First-principles data

[HSE06 on r2SCAN geometries] amorphous 3:1:1 indium-gallium-zinc oxide, O atom (bonded to 3 In and 1 Zn; 3.38 Å from the defect) at an O vacancy (charge 0; the missing O was bonded to 2 In and 2 Zn; nearest metals Zn at 1.6 Å, Zn at 1.8 Å, In at 1.8 Å, In at 2.5 Å and Zn at 3.7 Å) (remark: such values missed their lab check; a learned potential made the glass): electric quadrupole coupling constant C_Q of the O-17 nucleus = -1.33 MHz